First-principles data

r2SCAN run on intermetallic Ir₂CuAl in P4/mmm finished: electronic DOS in a window of about ±0.2 eV centered on the Fermi energy = 0.905 states/eV per atom, average Fermi velocity = 3.190 10⁵ m/s
r2SCAN run on titanium tungsten ruthenium carbide (TiWRuC) in P-6m2, same cell size and shape as HfWRuC finished: electronic DOS in a window of about ±0.2 eV centered on the Fermi energy = 0.552 states/eV per atom